Crystal  Symmetry  Case  Method  Result
Rh₆CuNiAl₄  I4/mmm  -0.75% (100) biaxial strain  DFT-r2SCAN  average DOS within approximately ±0.4 eV of the Fermi level 0.499 states/eV per atom; spin polarization around the Fermi energy -25.80 %; maximum local spin moment 1.151 Bohr magnetons; ΔE vs. the undeformed cell 1.904 meV/atom; mean in-plane normal stress in the tension-positive convention -3.178 GPa
W₃Mn  Cmmm  -  r2SCAN+rVV10  average DOS within approximately ±0.2 eV of the Fermi level 0.611 states/eV per atom; mean Fermi velocity ⟨vF⟩ 4.846 10⁵ m/s; spin polarization around the Fermi energy -3.53 %; maximum local spin moment 2.805 Bohr magnetons